According to r2SCAN+rVV10, Mg2Cd3TeSe4 (I-4m2) has a net magnetic moment of 0.00 μB per atom.

According to DFT-r2SCAN, Ga27As26N (P1) has a calculated band gap of 0.67 eV.